With LDA, we obtain for ordered ZrS0.5Se0.5Te (No. 156) (on the lattice of Mo2SSeTe2) a density of states within about 0.2 eV of the Fermi level of 0.933 states/eV per atom.
With LDA, we obtain for Ni4AgZn5 (P4/mmm) (-0.75% uniaxial strain along [110]) a density of states within about 0.2 eV of the Fermi level of 0.339 states/eV per atom.
With LDA, we obtain for In2AuGaP4 (No. 25) a density of states within about 0.2 eV of the Fermi level of 0.366 states/eV per atom.
With PBEsol, we obtain for ordered Si0.5Sn0.5 (No. 8) (remark: doubtful) a density of states within about 0.2 eV of the Fermi level of 0.073 states/eV per atom.
Calculations on Fe4Co (I4/mmm) with PBE yield a density of states within about 0.2 eV of the Fermi level of 1.156 states/eV per atom, a spin polarisation near the Fermi level of -40.97 % and a largest spin moment on one atom of 2.412 μB.
Calculations on AgNiAsCl (No. 160) with r2SCAN yield a density of states within about 0.2 eV of the Fermi level of 0.668 states/eV per atom and a mean Fermi velocity of 2.747 10⁵ m/s.
With r2SCAN, we obtain for NbMo2 (No. 164) a density of states within about 0.2 eV of the Fermi level of 0.832 states/eV per atom and a mean Fermi velocity of 5.866 10⁵ m/s.
With PBEsol, we obtain for ordered Ge0.25Si0.75 (No. 5) (remark: doubtful) a density of states within about 0.2 eV of the Fermi level of 0.099 states/eV per atom.